First-principles data

r2SCAN run on YCuAs2 (P4/nmm) finished: formation energy = -0.93 eV/atom
r2SCAN+rVV10 run on monoclinic Ag2InRhF8 (P2, No. 3) finished: formation energy = -1.90 eV/atom
r2SCAN run on orthorhombic Pa7Fe (Cmcm, No. 63) finished: formation energy = 0.02 eV/atom
r2SCAN+rVV10 run on cubic Rb3Al4SbBr12 (I23, No. 197) finished: formation energy = -1.43 eV/atom